With r2SCAN+U+rVV10 shifted to the HSE06 gap, we obtain for CoCuKBr5 (C2/c) a refractive index extrapolated to infinite wavelength of 2.07, an electronic dielectric constant of 4.29, a real refractive index (589 nm) of 1.62, a double refraction at long wavelengths of 0.462, a refractive-index anisotropy at 589 nm of 0.528 and a direct absorption onset at α = 1 μm⁻¹ of 1.95 eV.
Calculations on Pd3SrSi (Imma) with r²SCAN yield a real part of the relative permittivity at 633 nm of 2.7 and an imaginary permittivity ε″ at 633 nm of 19.
Calculations on LaSeF (P63/mmc) with r²SCAN yield a d_NN(La–F) of 2.44 Å and a d_NN(La–Se) of 3.19 Å.
Calculations on NpSr2Cs3O6 (C2/m) with r²SCAN yield a hole effective mass m_h* at 9° from the (100) normal of 28 m_e and an effective hole mass parallel to b of 30 m_e.
With r2SCAN+U, we obtain for Cu2MgP2O8 (C2) a d_NN(P–O) of 1.52 Å, a d_NN(Cu–O) of 1.87 Å and a d_NN(Mg–O) of 2.03 Å.
Calculations on CsICl6 (C2/c) with r2SCAN shifted to the HSE06 gap with spin–orbit coupling yield a refractive index n_b at 589 nm of 2.46, an index of refraction at 589 nm for light polarized 37° from the c-axis of 2.47 and a n(589 nm) at 48° from the a axis of 2.50.
With r²SCAN, we obtain for SrBeO4H4 (I41/acd) a CBM effective mass of 0.53 m_e.
Calculations on KErMgCl6 (P-31c) with r2SCAN+rVV10 yield a hole effective mass m_h* in the (001) plane of 11 m_e and a hole effective mass along the c axis of 4.0 m_e.
With r2SCAN+rVV10, we obtain for CoHo5Sb2 (Pnma) an elastic constant C11 of 113 GPa, an elastic constant C12 of 52.4 GPa, an elastic constant C13 of 35.1 GPa, an elastic constant C22 of 112 GPa, an elastic constant C23 of 55.3 GPa and an elastic constant C33 of 100 GPa.
With r2SCAN with spin–orbit coupling, we obtain for Ti3Cu2P6TeO24 (R3) a SOC-induced valence-band spin splitting of 4 meV, an α (VB spin splitting) of 0.06 eV Å and a spin splitting Δ_CB of 5 meV.
Calculations on Pt4PdS8 (R-3m) with r²SCAN yield a N(E_F) with SOC of 0.13 per eV per atom.
Calculations on AlCsTe3 (P21/c) with r2SCAN+rVV10 yield a CBM effective mass of 2.10 m_e.
With r²SCAN, we obtain for GaCuNiMn (F-43m) a Mn 3d PDOS per atom integrated over occupied states of 5.6, an occupied Mn 3d band center relative to the Fermi level of -3.02 eV, a Ni 3d PDOS per atom integrated over occupied states of 8.9, an occupied Ni 3d band center relative to the Fermi level of -2.02 eV, a Cu 3d PDOS per atom integrated over occupied states of 9.7 and an occupied Cu 3d band center relative to the Fermi level of -3.68 eV.
Calculations on LiZnF3 (R3c) with r²SCAN yield an ab-plane effective electron mass of 0.57 m_e and an electron m* (∥ c) of 0.54 m_e.
With r²SCAN, we obtain for GaPt2Ge (Pmmn) a cell volume per atom of 17 A^3/atom.
With r²SCAN, we obtain for Nb2TaCaO8 (Cmmm) an absolute value of the spin moment μ_S at the Nb site (SOC included) of 0.23 Bohr magnetons and a net spin moment with SOC of 1.00 μB per formula unit.
Calculations on SnTaSc (P4/nmm) with r²SCAN yield a Ta–Ta nearest-neighbor distance of 2.89 Å, a d_NN(Ta–Sn) of 2.93 Å and a d_NN(Sc–Sn) of 2.94 Å.
With r2SCAN+U+rVV10, we obtain for Fe2HgKI8 (P-1) an average K Bader charge of 0.89 e, an average Hg Bader charge of 0.50 e, an average Fe Bader charge of 1.06 e and an average I Bader charge of -0.44 e.
With r2SCAN with spin–orbit coupling, we obtain for CdH2SeBr2 (Cmc21) a SOC-induced valence-band spin splitting of 7 meV, an α (VB spin splitting) of 0.05 eV Å, a spin splitting Δ_CB of 0.00 meV and a conduction band spin splitting parameter α_c of 0.07 eV Å.
Calculations on vanadium(III) oxyfluoride (P21/c) with r2SCAN+U yield a valence band effective density of states N_v at 300 K of 7.6e+20 cm^-3, a splitting between the top valence band and the next same-spin band of 0.00 eV and a splitting between the highest spin-up and highest spin-down valence states of 2.59 eV.
With r2SCAN+rVV10 shifted to the HSE06 gap, we obtain for Rb3Sc3NpS8 (R-3m) a refractive index extrapolated to infinite wavelength of 2.13, an electronic dielectric constant of 4.53, a real refractive index (589 nm) of 2.21, a double refraction at long wavelengths of 0.147, a refractive-index anisotropy at 589 nm of 0.179 and an Abbe number V_d of 19.
With r2SCAN+rVV10, we obtain for the 121Sb Mössbauer spectrum of SrSb2F10 (Cc) a site-averaged isomer shift δ_IS (rel. to InSb) of 1.61 mm/s.
With r²SCAN, we obtain for ZnCu2GeSe2S2 (Fmm2) a band gap pressure coefficient of 46.5 meV/GPa, a calculated slope of E_g versus the natural logarithm of volume of -3.49 eV, a calculated hydrostatic deformation potential of the lowest direct gap (dE/d ln V) of -3.49 eV and a K of 75.0 GPa.
With r2SCAN+rVV10, we obtain for BiPd2Sr2 (Immm) a principal component of the electric field gradient at the strontium site of 4.59 ×10²¹ V/m², a η_Q(Sr) of 0.45, an abs(C_Q) for Sr of 33.9 MHz, a highest NQR transition frequency for Sr of 5.55 MHz, a principal component of the electric field gradient at the palladium site of 13.4 ×10²¹ V/m² and a η_Q(Pd) of 0.32.